KNa3O2 (Imma) by PBE0 (remark: doubtful: it includes the strain energy of another functional's geometry) => ΔE_mix vs. P42/mnm K2O and P42/mnm Na2O 26.40 meV per atom
KNaO (Cmmm) by GGA-PBEsol => ΔE_mix vs. P42/mnm K2O and P42/mnm Na2O 13.39 meV per atom
K7NaO4 (Imm2) by PBEsol+D3 (remark: doubtful: it includes the strain energy of another functional's geometry) => ΔE_mix vs. P42/mnm K2O and P42/mnm Na2O 10.04 meV per atom